First-principles data

Calculations on alpha-B6O (-3% biaxial strain in the (0001) plane, other dimensions held) with LAK yield an E_strain of 33.42 meV atom⁻¹ and a half-trace of the in-plane stress tensor (compression negative) of -25.04 GPa. Calculations on fluorite-type SrCl2 (space group Fm-3m) (+1% biaxial strain in the (001) plane) with PET-OMat-S (machine-learned potential) yield an E_strain of 1.339 meV atom⁻¹ and a half-trace of the in-plane stress tensor (compression negative) of 0.724 GPa. With EAM (force field), we obtain for B2 MgAu (-1.6% uniaxial strain along [001]) an E_strain of -0.385 meV atom⁻¹ and a uniaxial stress (tension positive) of 0.389 GPa. Calculations on Au2S (space group Pn-3m) (+2% biaxial strain in the (001) plane, other dimensions held) with MACE-MPA-0 (machine-learned potential) yield an E_strain of 7.532 meV atom⁻¹ and a half-trace of the in-plane stress tensor (compression negative) of 2.289 GPa. Calculations on ZnO (space group F-43m) (+2.25% biaxial strain in the (001) plane, other dimensions held) with r²SCAN+rVV10 yield an E_strain of 11.03 meV atom⁻¹ and a half-trace of the in-plane stress tensor (compression negative) of 6.379 GPa. Calculations on GeSi3 (space group P-4m2, no. 115) (+4.5% shear strain between [110] and [001]) with DFT-PBEsol yield an E_strain of 9.191 meV atom⁻¹ and a shear stress of 3.091 GPa. Calculations on cuprite (Cu2O) (+1.5% uniaxial strain along [001], other dimensions held) with PET-OMat-S (machine-learned potential) yield an E_strain of 0.847 meV atom⁻¹ and a uniaxial stress (tension positive) of 1.417 GPa. With MACE-MPA-0 (machine-learned potential), we obtain for V (space group Im-3m, no. 229) (+1.5% biaxial strain in the (110) plane) an E_strain of 1.758 meV atom⁻¹ and a half-trace of the in-plane stress tensor (compression negative) of 1.360 GPa. Calculations on TiSi2C3 (space group I-4m2, no. 119) (+1% biaxial strain in the (001) plane) with DFT-PBEsol yield an E_strain of 2.175 meV atom⁻¹ and a half-trace of the in-plane stress tensor (compression negative) of 3.275 GPa. Calculations on cubic GaAs (+1.2% uniaxial strain along [110]) with DFT (LDA) yield an E_strain of 1.107 meV atom⁻¹ and a uniaxial stress (tension positive) of 1.400 GPa. With PET-MAD-S 1.6 (machine-learned potential), we obtain for rutile SnO2 (space group P42/mnm, no. 136) (+1.5% biaxial strain in the (001) plane) an E_strain of 5.199 meV atom⁻¹ and a half-trace of the in-plane stress tensor (compression negative) of 4.467 GPa. Calculations on wurtzite GaN (space group P63mc) (-1.6% biaxial strain in the (11-20) plane) with Stillinger-Weber (force field) yield an E_strain of 7.160 meV atom⁻¹ and a half-trace of the in-plane stress tensor (compression negative) of -6.292 GPa. Calculations on cubic InP (space group F-43m, no. 216) (+1.5% biaxial strain in the (111) plane) with WC yield an E_strain of 4.832 meV atom⁻¹ and a half-trace of the in-plane stress tensor (compression negative) of 1.955 GPa. With PET-OMAD-S (machine-learned potential), we obtain for wurtzite SiC (+3% biaxial strain in the (10-10) plane) an E_strain of 29.24 meV atom⁻¹ and a half-trace of the in-plane stress tensor (compression negative) of 14.40 GPa. Calculations on Ag (space group Fm-3m) (+1.5% shear strain between [001] and [110]) with EAM (force field) yield an E_strain of 0.682 meV atom⁻¹ and a shear stress of 0.852 GPa. Calculations on α-LiAlO2 (space group R-3m) (-4.5% uniaxial strain along [0001], other dimensions held) with rigid-ion Morse (force field) yield an E_strain of 15.12 meV atom⁻¹ and a uniaxial stress (tension positive) of -14.18 GPa. Calculations on rock salt BaTe (space group Fm-3m, no. 225) (+0.75% uniaxial strain along [001]) with PET-MAD-S 1.6 (machine-learned potential) yield an E_strain of 0.533 meV atom⁻¹ and a uniaxial stress (tension positive) of 0.504 GPa. Calculations on phi-AgIn2 (+1% biaxial strain in the (001) plane) with DFT-PBEsol (remark: doubtful) yield an E_strain of 1.831 meV atom⁻¹. Calculations on rock salt HfN (space group Fm-3m, no. 225) (+1% biaxial strain in the (001) plane) with SevenNet-0 (machine-learned potential) yield an E_strain of 3.653 meV atom⁻¹ and a half-trace of the in-plane stress tensor (compression negative) of 4.896 GPa. With GFN1-xTB (tight binding), we obtain for Al3PAs2 (space group P3m1, no. 156) (-2% biaxial strain in the (10-10) plane) an E_strain of 6.763 meV atom⁻¹ and a half-trace of the in-plane stress tensor (compression negative) of -2.557 GPa. With DFT-PBEsol, we obtain for NaTlO2 (space group R-3m, no. 166) (-3% biaxial strain in the (0001) plane) an E_strain of 17.35 meV atom⁻¹ and a half-trace of the in-plane stress tensor (compression negative) of -6.925 GPa. With PBE+D3, we obtain for B3 AlSb (-1.5% uniaxial strain along [110]) an E_strain of 1.697 meV atom⁻¹ and a uniaxial stress (tension positive) of -1.208 GPa. With rev-vdW-DF2, we obtain for CdCl2-type CdBr2 (space group R-3m, no. 166) (+2.4% biaxial strain in the (0001) plane) an E_strain of 5.190 meV atom⁻¹ and a half-trace of the in-plane stress tensor (compression negative) of 1.281 GPa. With PBE+D3(BJ), we obtain for Al2PSb (space group P-4m2) (+2% uniaxial strain along [100]) an E_strain of 2.910 meV atom⁻¹ and a uniaxial stress (tension positive) of 1.906 GPa. With DFT (LDA), we obtain for NaInO2 (space group R-3m, no. 166) (-0.5% uniaxial strain along [0001]) an E_strain of 0.130 meV atom⁻¹ and a uniaxial stress (tension positive) of -0.699 GPa. With CHGNet 0.3.0 (machine-learned potential), we obtain for B2 MgY (+2.4% uniaxial strain along [110], other dimensions held) an E_strain of 2.999 meV atom⁻¹ and a uniaxial stress (tension positive) of 1.391 GPa. Calculations on zinc-blende AlP (space group F-43m) (+1% uniaxial strain along [111]) with DFT-r2SCAN yield an E_strain of 1.022 meV atom⁻¹ and a uniaxial stress (tension positive) of 1.621 GPa. Calculations on wurtzite SiGe (+3.6% biaxial strain in the (0001) plane, other dimensions held) with SevenNet-l3i5 (machine-learned potential) yield an E_strain of 27.93 meV atom⁻¹ and a half-trace of the in-plane stress tensor (compression negative) of 5.131 GPa. With WC, we obtain for 2H-AlN (-1.2% biaxial strain in the (0001) plane) an E_strain of 4.429 meV atom⁻¹ and a half-trace of the in-plane stress tensor (compression negative) of -5.736 GPa. With DFT-PBEsol, we obtain for ZnTe (space group F-43m, no. 216) (-3.6% biaxial strain in the (001) plane, other dimensions held) (remark: doubtful) an E_strain of 32.19 meV atom⁻¹. Calculations on GaAl2N3 (space group I4/mmm, no. 139) (+1% uniaxial strain along [100]) with PET-OMat-S (machine-learned potential) yield an E_strain of 1.119 meV atom⁻¹ and a uniaxial stress (tension positive) of 4.106 GPa. With SevenNet-0+D3(BJ) (machine-learned potential), we obtain for BN (space group F-43m) (-4.5% biaxial strain in the (001) plane) an E_strain of 49.54 meV atom⁻¹ and a half-trace of the in-plane stress tensor (compression negative) of -32.35 GPa.